MACE-MPA-0 (machine-learned potential) run on Ca2TaSnO6 (P4/mmm, No. 123) finished: V/N = 13.5 Å3/atom
DFT-PBE run on Tm2Co5Sn9 (I4/mmm, No. 139) finished: unit-cell parameter a = 6.310 Å, c-axis length = 15.69 Å
DFT (LDA) run on Hf2ZrTiO8 (Pmm2, No. 25) finished: hole effective mass (harmonic mean over directions) = 2.775 m_0
PET-MAD-S 1.6 (machine-learned potential) run on WMo3N4 (Fmm2, No. 42), +0.8% [010] uniaxial strain finished: V/N = 10.1 Å3/atom
MACE-MPA-0 (machine-learned potential) run on In5PAs2Sb2 (R3m, No. 160), +2% biaxial strain parallel to (0001) finished: V/N = 32.3 Å3/atom
DFT-PBE run on HfZrGeTiO8 (I-4) finished: hole effective mass (harmonic mean over directions) = 2.148 m_0
DFT-PBE run on SiO2 (I41/amd, No. 141), -1.6% [100] uniaxial strain finished: strain energy per atom = 3.018 meV per atom, uniaxial stress σ (positive in tension) = -6.599 GPa
hybrid DFT (HSE06) run on WS2 (P63/mmc, No. 194), P = 1 GPa finished: calculated minimum vertical band gap = 2.369 eV; vs experimental value: WS2 (P63/mmc) at ambient pressure: smallest direct gap 1.98 eV (300 K, A exciton transition energy, exciton binding not added)
DFT (r2SCAN) run on TiSnS4, two-dimensional structure, isotropic in-plane strain of +3% finished: CBM depth below vacuum = 6.39 eV
rVV10 run on SiGe5N8 (Pm, No. 6) (remark: doubtful: it includes the strain energy of another functional's geometry) finished: heat of formation = -0.21 eV atom⁻¹
PET-OMat-S (machine-learned potential) run on Al2Rh (P4/mmm), +2.25% shear strain between [100] and [001] (remark: without LO-TO splitting) finished: highest optical phonon frequency at Γ = 365 cm-1
BLYP run on Fe3Co3Mg2C2 (P4mm), +1% uniaxial strain along [110] finished: net magnetic moment μ = 0.51 μB per atom